- amorphous Si3N4 with 4.3 NH2 and 4.3 NH per nm², reaction N-H* + Ru(tmm)(CO)3 → N-Ru(CO)3(tmm·H)* (Ru(tmm)(CO)3 = tricarbonyl(trimethylenemethane)ruthenium) at a full inhibitor layer of acetic acid (bound by AcOH + NH2* → C2H3O2* + NH3; 4.3 per nm²), less one molecule per cell,, 1.16 nm² cell, gas at 10 Pa: transition-state theory on rev-vdW-DF2//r²SCAN+rVV10 (remark: not checked against measurements; from a constrained structure, not a true saddle; its edge-sharing tetrahedra may be unusually reactive; one patch of a glass that a learned potential made; the product can fall back, so it assumes a further step that takes 1 s; the slab has a lower form; the true top may be higher; with estimated vibrations) log10 of the net turnover frequency in s⁻¹ at 150 °C, neglecting competing reactions -21.3, log10 of the net turnover frequency in s⁻¹ at 250 °C, neglecting competing reactions -19.8, log10 of the net turnover frequency in s⁻¹ at 350 °C, neglecting competing reactions -18.8
- amorphous HfO2 with 6.7 OH per nm², carrying the product of MoF6 → MoF5* + F* (with one of the surface's O pulled off it and onto the Mo in the product's settled form), reaction MoOF5* + H2 → MoHOF4* + HF, 1.19 nm² cell, gas at 10 Pa: transition-state theory on rev-vdW-DF2//r²SCAN+rVV10 (remark: not checked against measurements; a higher saddle may lie on the way; an unconfirmed saddle; one patch of a glass that a learned potential made; the precursor's own reaction is doubtful; with estimated vibrations) log10 of the net turnover frequency in s⁻¹ at 150 °C, neglecting competing reactions -13.1, log10 of the net turnover frequency in s⁻¹ at 250 °C, neglecting competing reactions -9.8, log10 of the net turnover frequency in s⁻¹ at 350 °C, neglecting competing reactions -7.6, log10 of the net turnover frequency in s⁻¹ at 450 °C, neglecting competing reactions -6.0
- non-crystalline SiO2 with 4.1 surface OH groups per square nanometer, reaction O-H* + Mo(NtBu)2(NMe2)2 → O-Mo(NtBu)2(NMe2)* + HNMe2 (Mo(NtBu)2(NMe2)2 = bis(tert-butylimido)bis(dimethylamido)molybdenum), at a gas pressure of 10 Pa, in a 1.45 nm² simulation cell: transition-state theory on rev-vdW-DF2//r²SCAN+rVV10 (remark: this method missed its lab check on sticking probabilities; an upper limit; no saddle was found; one patch of a glass that a learned potential made; the slab has a lower form) log10 of the net turnover frequency in s⁻¹ at 150 °C, neglecting competing reactions 4.2, log10 of the net turnover frequency in s⁻¹ at 250 °C, neglecting competing reactions 4.1, log10 of the net turnover frequency in s⁻¹ at 350 °C, neglecting competing reactions 4.1, log10 of the net turnover frequency in s⁻¹ at 450 °C, neglecting competing reactions 4.0
- bare W(110) slab, reaction HfCp(NMe2)3 → C11H22HfN3* + H* (by C-H scission; HfCp(NMe2)3 = (cyclopentadienyl)tris(dimethylamido)hafnium) at a full inhibitor layer of CF3COOH (bound by CF3COOH → C2OF3* + O* + ½ H2; 3.4 per nm²), at a gas pressure of 10 Pa, in a 1.48 nm² simulation cell: transition-state theory on rev-vdW-DF2//r²SCAN+rVV10 (remark: not checked against measurements; a product has no bond to the surface, and might desorb; assumes that the H is carried off; the adsorbed precursor is ionized, so this holds only at about one per cell; with estimated vibrations) log10 of the net turnover frequency in s⁻¹ at 150 °C, neglecting competing reactions 4.1, log10 of the net turnover frequency in s⁻¹ at 250 °C, neglecting competing reactions 4.1, log10 of the net turnover frequency in s⁻¹ at 350 °C, neglecting competing reactions 3.3